B_i at the B20-CoSi(001)/Ru(0001) commensurate interface, one impurity atom per 0.96 nm², near-coincidence match of 5:15 surface cells, in-plane rotation 11.6°, misfit accommodated by straining the ruthenium 2.5% and -1.4% by DFT-r2SCAN (remark: not checked against measurements; an idealized interface, with no sites tried inside the Ru; r2SCAN probably overstates its magnetism; the host has moments that may be an artifact; the interface was relaxed in a higher electronic state; the conductor would break within itself first) → free-surface segregation energy from an interstitial site in bulk CoSi (negative if bound) (solute on the Ru fracture surface) -2.98 eV
interstitial F at the coincidence interface of B20 CoSi(001) with two sheets of graphene, one solute atom per 0.77 nm², matched at 4:15 surface cells, rotated by 15°, graphene strained by 0.8% and -3% by r²SCAN+rVV10 (remark: not checked against measurements; an idealized interface, with no sites tried inside the graphene; r2SCAN probably overstates its magnetism; may not be fully relaxed; the host has moments that may be an artifact; the interface was relaxed in a higher electronic state) → free surface segregation energy, bulk CoSi interstitial site → CoSi fracture surface (negative when surface-bound) -6.47 eV